compound; space group; system; theory; valence band maximum below the vacuum level [eV]
ThNI; P4/nmm; sheet, 1 layer; HSE06+D3(BJ); 6.59
GeSi5; Pmn2_1, #31; (100) surface, 7.7 Å film, hydrogen-capped; DFT (LDA); 4.79